PBEsol+SOC run on Heusler UNi2In, (110) surface plane, thickness t = 4.5 Å finished: work function = 3.3 eV
optPBE-vdW run on BaPt4Si4 (I4/m), (100) surface plane, thickness t = 8.4 Å finished: work function = 4.4 eV
r²SCAN run on La3CSb (P63/mmc), (10-10) surface, 18.1 Å film finished: work function = 3.0 eV
PBEsol run on TiIrCuAl (F-43m), (110) surface plane, thickness t = 8.5 Å finished: work function = 4.4 eV
PBEsol run on Y3Sb2S (P-3m1), (10-10) surface plane, thickness t = 3.6 Å finished: work function = 4.4 eV
HSE06 run on Au3Sb2 (R-3m), (11-20) surface plane, thickness t = 4.0 Å finished: work function = 4.6 eV
r²SCAN run on Ru4CuAl5, film, in (110) orientation,, approx. thickness: 9 Å, orientation: {310} (parent cubic basis), substitution: Pt for outermost Ru finished: work function = 4.5 eV
r²SCAN run on V2Pd5 (C2/c), (110) surface, 8.7 Å film finished: work function = 4.5 eV